Simulation summary

[ωB97M-V//r²SCAN+rVV10] aminated monoclinic-phase HfO2(001) whose surface holds 3.8 bridging NH2 and 3.8 bridging OH per nm², etch step *Hf + *NH2 + HCl(g) → *Hf-Cl + NH3(g) (HCl turning NH2 into NH3), 1.06 nm^2 surface supercell (remark: not checked against measurements; the surface is metastable, as it has a lower form): E_ads of the reactant prior to reaction (more negative = stronger binding) = -0.26 eV, reaction energy from the separated reactants to the separated products = -0.18 eV, lowest reaction energy found among the sites, separated reactants to separated products = -0.57 eV, reaction energy with products still adsorbed, relative to the separated reactants = -1.45 eV
[rev-vdW-DF2//r²SCAN+rVV10] α-cristobalite SiO2(101) with 4.9 single silanols per nm², reaction Zr-O-H* + Hf(NMe2)4 → Zr-O-Hf(NMe2)3* + HNMe2 (next cycle's ligand exchange; following O-H* + ZrCl4 → O-ZrCl3* + HCl and then O-ZrCl3* + H2O → O-ZrCl2(OH)* + HCl and then O-ZrCl2(OH)* + H2O → O-ZrCl(OH)2* + HCl and then O-ZrCl(OH)2* + H2O → O-Zr(OH)3* + HCl; the grafted Zr is bonded to one O and one OH of the surface), 1.63 nm² cell (remark: not checked against measurements): adsorption energy before reaction, E(adsorbed) − E(separated) = -1.71 eV, reaction energy from separated reactants to separated products = -1.26 eV, overall reaction energy at the best site found, separated reactants to separated products = -1.53 eV, energy change from separated reactants to products still adsorbed on the surface = -2.59 eV, E_des of the gaseous product = 1.33 eV
[RPBE//r²SCAN+rVV10] mono-F-terminated Si(111), one F per top-layer Si, etch step (*Si)3Si• + BCl3(g) → (*Si)3SiCl + BCl2(g) (the dangling bond taking Cl from BCl3), 1.15 nm^2 surface supercell (remark: not checked against measurements): E_ads of the reactant prior to reaction (more negative = stronger binding) = 0.14 eV, reaction energy from the separated reactants to the separated products = 1.05 eV, reaction energy with products still adsorbed, relative to the separated reactants = 1.13 eV, desorption energy (E_des) of the gas-phase product = -0.09 eV
[r²SCAN+rVV10] Si0.5Ge0.5(100)-(2×1), with one H on each dimer atom, etch step (*Ge)(*GeH)(*Si)SiH + HCl(g) → (*GeH)(*Si)SiHCl + *GeH (HCl breaking the Si-Ge back bond), at the Si that starts bonded to H at 1.49, Si at 2.36, Ge at 2.40 and Ge at 2.45 Å, whose 2.40 Å bond breaks, 1.22 nm² cell (remark: not checked against measurements; one random arrangement of the alloy): E_ads = E(surface + reactant) − E(surface) − E(reactant) = -0.20 eV, reaction energy from separated reactants to product = -0.08 eV
[ωB97M-V//r²SCAN+rVV10] β-Si3N4(0001) surface with 6.0 NH2 and 6.0 NH groups per nm², etch step (*N)2(*NH)Si(OH) + HCOOH(g) → (*N)2Si(OCHO)(OH)···*NH2 (HCOOH adding across the Si-N back bond (to *NH)), 1.50 nm^2 surface supercell (remark: not checked against measurements): E_ads of the reactant prior to reaction (more negative = stronger binding) = -0.72 eV
[HSE06-D3(BJ)//r²SCAN+rVV10 with a ωB97M-V cluster correction] Cl-terminated Ge(100)-(2×1), one Cl per dimer atom, etch step Cl2(g) → Cl (held as an anion, near the surface but with no covalent bond to it) + Cl (on the site's own Ge and its neighbour Ge), with the surface's Ge-Ge parted (the first reaction of Cl2 near the Ge-Ge back bond of (*Ge)2(*GeCl)GeCl), 1.28 nm^2 surface supercell (remark: not checked against measurements): E_ads of the reactant prior to reaction (more negative = stronger binding) = -0.17 eV, reaction energy from the separated reactants to the product = 0.38 eV
[r²SCAN+rVV10] H-covered 3C-SiC(001)-2×1, reaction CH3(g) + H* → CH4(g) (abstraction by a radical) at a surface Si atom, 1.52 nm² cell (remark: not checked against measurements): adsorption energy before reaction, E(adsorbed) − E(separated) = -0.14 eV, reaction energy from separated reactants to separated products = -0.95 eV, energy change from separated reactants to products still adsorbed on the surface = -1.04 eV, E_des of the gaseous product = 0.09 eV
[ωB97M-V//r²SCAN+rVV10] α-AlF3(01-12) decorated with a single added AlF3 unit, ligand transfer F* + Sn(acac)2 → acac* + SnF(acac), which hands acac to the added Al atom (originally bonded to 5 F), 1.92 nm^2 surface supercell (remark: not checked against measurements): E_ads of the reactant prior to reaction (more negative = stronger binding) = -0.68 eV, reaction energy with products still adsorbed, relative to the separated reactants = -2.15 eV, reaction energy from the separated reactants to the separated products, in the surface's lowest form found = -1.08 eV
[rev-vdW-DF2//r²SCAN+rVV10] bare m-ZrO2(-111) surface, etch step *ZrBr + HBr(g) → *ZrBr-Br + H (on 1 O) (HBr splitting its H-Br bond; once the site has reacted with 1 HBr), 1.33 nm^2 surface supercell (remark: not checked against measurements): E_ads of the reactant prior to reaction (more negative = stronger binding) = -0.64 eV
[r²SCAN+rVV10] rutile SnO2(110), hydroxylated with 4.7 terminal OH/nm² and 4.7 bridging OH/nm², reaction O-H* + SiMe3(NMe2) → O-SiMe3* + HNMe2 (first ligand exchange), periodic surface cell, 1.29 nm² (remark: not checked against measurements; sensitive to the slab's thickness): adsorption energy before reaction, E(adsorbed) − E(separated) = -0.79 eV, reaction energy from separated reactants to separated products = -0.80 eV, energy change from separated reactants to products still adsorbed on the surface = -0.93 eV, E_des of the gaseous product = 0.13 eV
[HSE06-D3(BJ)//r²SCAN+rVV10] clean InAs(111)B-2×2, reaction H2S(g) → SH* + H* (dissociative adsorption) at two atoms of one trimer (bare As and bare As), 1.92 nm² cell (remark: not checked against measurements): adsorption energy before reaction, E(adsorbed) − E(separated) = -0.33 eV
[ωB97M-V//r²SCAN+rVV10] H-covered In0.5Ga0.5P(001)-2×2, reaction PH3(g) + H* → PH2* + H2(g) (exchange with a surface group; the molecule's H atom bonds to the surface group's H atom, and the rest of the molecule stays on the surface) at a surface P atom, 1 H atom per dimer, A_cell = 1.28 nm² (remark: not checked against measurements; one random arrangement of the alloy): adsorption energy before reaction, E(adsorbed) − E(separated) = -0.42 eV, reaction energy from separated reactants to separated products = 0.69 eV, energy change from separated reactants to products still adsorbed on the surface = 0.65 eV, E_des of the gaseous product = 0.05 eV